DFT results

PBEsol+SOC gives FeNiZn4Cd2 (space group P4/mmm) a net magnetic moment of 0.3 μB per atom. BEEF-vdW predicts that CoIrPt2Cu2 (space group C2/m) (1 + 1 superlattice) has a net magnetic moment of 0.4 μB per atom. HSE gives HfFeIr2Co2AlGa (space group Pm) (2 + 2 superlattice) a net magnetic moment of 0.8 μB per atom. GGA-PBEsol gives Ca4Co3Ir3Pb2 (space group R-3m) (2 + 2 superlattice) a net magnetic moment of 0.3 μB per atom. GGA-PBEsol gives MnFeCo2Ge2 (space group P2_1/c) (2 + 2 superlattice) a net magnetic moment of 1.0 μB per atom. GGA-PBEsol gives rutile-type cobalt difluoride a net magnetic moment of 1.0 μB per atom. rMS-RPBEl predicts that MnVFeSi (space group Pmm2) (2 + 2 superlattice) has a net magnetic moment of 1.0 μB per atom. r²SCAN gives MnCoGe (space group P6_3/mmc) a net magnetic moment of 1.4 μB per atom. When it is measured, the saturation moment per atom is 0.9 μB (Ni2In type). GGA-PBEsol predicts that Nb2Ta2Co6AgIr (space group R3m) (2 + 2 superlattice) has a net magnetic moment of 0.1 μB per atom. AM05 gives LaCo (space group P6_3/mmc) (remark: doubtful: the run may have ended in a false, metastable or unconverged electronic or spin state) a net magnetic moment of 0.0 μB per atom. HISS predicts that Mn2FeIr2CoGa2 (space group P-4m2) has a net magnetic moment of 1.6 μB per atom. r²SCAN predicts that zircon-type yttrium chromate(V) has a net magnetic moment of 0.2 μB per atom.